First-principles data

r2SCAN+rVV10 predicts that the reaction P-O + HF → P-F + H-O of one molecule with one P-O bond in P-doped amorphous SiO2 (PSG) with eight Si atoms for every P atom (simulation cell Si32P4O74) (at one 1.57 Å bond picked as typical, with the attacked P bonded to 4 O, and the leaving O to 1 P and 1 Si at an angle of 132° to the bond, with the molecule beside it, before it reacts) (remark: the glass is a bond-switching model) has a distance of the departing oxygen atom from the attacked phosphorus atom of 1.55 angstrom, a P(attacked)–F(molecule) distance of 3.06 angstrom, a distance between the F of the molecule and the transferred H of 0.99 angstrom and a distance between the leaving O and the transferred H of 3.18 angstrom.